Simulation summary

crystal  symmetry  case  functional  remark  HCl removal energy averaged over the entire HCl content [eV per molecule]
Cl3H4NSe2  P-1, No. 2  species: HCl, start: crystal  r²SCAN+D4  the crystal is unstable  0.56